At the DFT-PBE level, the (110) surface plane of tetragonal YScInN₃ in I4mm (4.7 Å slab) shows an average distance from each atom to its closest neighbor of 2.223 Å, a vertical distance between the film's topmost and bottommost nuclei of 2.438 Å and a min. internuclear distance of 2.095 Å.

At the PBE+D3(BJ) level, Ga_Si (next to 4 C) in trigonal Si₂CGe in P3m1 (25% Ga doping) shows a N(E) within ~0.4 eV of EF of 0.134 states/eV per atom.

At the r²SCAN+D3(BJ) level, N substituting for S (site 5 of 7) in W2Mo2S7Te in P3m1 (1 in 21) (remark: doubtful) shows a substitution energy E_sub of 1.7 eV.

At the r²SCAN+rVV10 level, a 2D sheet of 1T-hafnium disulphide in P-3m1 (2L) shows an electron affinity (EA) of 5.1 eV.

According to DFT (r2SCAN), the (110) surface of TiRhCoAl in P4mm (4.2 Å film) has an electron work function of 4.6 eV.

At the RPBE level, Pb_In in CuPt-ordered InGaAs₂ (1 out of 7) (remark: doubtful: it includes the strain energy of another functional's geometry) shows a substitution energy E_sub of 1.1 eV.

According to DFT-PBEsol, the (11-20) surface of AgBiS2 in R-3m (4.1 Å film) has an average distance from each atom to its closest neighbor of 2.387 Å, a vertical distance between the film's topmost and bottommost nuclei of 1.749 Å and a min. internuclear distance of 2.335 Å.

At the WC level, the (110) surface plane of full-Heusler MnNi₂Sb (8.4 Å slab) (remark: doubtful: it includes the strain energy of another functional's geometry) shows a γ_surf of 1.1 J m-2.

At the DFT (r2SCAN) level, W_Nb in trigonal Hf₂Zr₃NbN₆ in P3m1 (1 out of 4) shows a N(E) within ~0.4 eV of EF of 0.273 states/eV per atom.

At the SevenNet-0 (machine-learned potential) level, neutral Nᵢ in orthorhombic HfZr₃CN₃ in Amm2 (32-site supercell, all Δμ = 0 relative to the elemental phases) shows a defect formation enthalpy ΔHf of 1.2 eV.

At the DFT-PBEsol level, C_N in tetragonal Cu₂NF in P-4m2 (1 out of 8) shows a lattice constant a of 2.859 Å, a lattice parameter c of 5.586 Å, an average bond length at the dopant site (4 nearest neighbors) of 1.874 Å and a relative change in mean atomic volume of -0.336 %.

According to WC, neutral V_Lu in rhombohedral LuAl₃O₆ in R3 (40-atom simulation cell) has a calculated max. energy gap near EF of 4.819 eV and a calculated energy gap between occupied and unoccupied states of 0.000 eV.